Calculated properties

We ran RPBE + dilute-defect thermodynamics on Al6 Re1 (Cmcm, #63) (0.2 at.% Re-rich) (remark: the same calculation in r2SCAN missed its lab check on diffusion in compounds; a lower path may exist; may depend on the cell's size) and found that its effective activation energy at 300 °C of diffusion by the divacancy, formation plus migration (along c) is 5.71 eV.